BaAg2GeSe2S2 in C2
functional: r²SCAN+rVV10 shifted to the HSE06 gap
calculated onset–gap separation (E_onset − E_gap): 1.26 eV
photon energy hν at the 10 per micron onset of direct absorption: 3.19 eV
optical absorption coefficient for vertical transitions at a wavelength of 589 nm: 0.32 per μm
η_max of an ideal 0.5 μm thick solar cell (direct transitions only): 9.7 %